Computed values

Task: estimate the DD-PBE0 result for interstitial H in amorphous InGaZnO4 (168-atom sample no. 7) (remark: a learned potential made the glass; the activation energy is too high, to judge by measurements).
Answer: Em (long-range, from the deepest site), q = +1 1.20 eV

Q: What does DFT-HSE06 give for missing oxygen atom in amorphous In-Zn oxide with an In-to-Zn atomic ratio of 1:3 (S1 (153-atom structural model)) (remark: a learned potential made the glass; not checked against measurements)?
A: The Em (long-range, from the deepest site), q = +2 is 1.00 eV.

Task: estimate the DD-PBE0 result for oxygen vacancy in amorphous In–Ga–Zn–O (In:Ga:Zn = 2:1:3) (S3 (162-atom structural model)) (remark: a learned potential made the glass; not checked against measurements; a lower path may be missing).
Answer: Em (long-range, from the deepest site), q = +2 1.42 eV

Q: What does DD-PBE0 give for H_i in a-In-Zn-O (In:Zn = 5:1) (averaged over samples) (remark: a learned potential made the glass; the activation energy is too high, to judge by measurements)?
A: The Em (long-range, from the deepest site), q = +1 is 1.30 eV.